Simulation summary

Calculations on the band of the Ta-Cl stretch of Cl bonded to Ta (one mode per cell) at the reacting site after the step O-H* + TaCl5 → O-TaCl4* + HCl on hydroxylated m-HfO$_2$($\bar{1}$11) surface (OH coverage: 2.3 nm⁻² terminal, 2.3 nm⁻² bridging) (1.3 nm² cell) with r2SCAN+rVV10 (remark: such values missed their lab check in r2SCAN+rVV10; the product may have lower forms) yield an ω$_{harm}$ of 373 cm^-1 and a vibrational wavenumber in the harmonic approximation with hydrogen exchanged for deuterium of 376 cm^-1.